When AlSbO3 in Pcca is calculated with r2SCAN+rVV10, the theoretical band gap is 2.4 eV.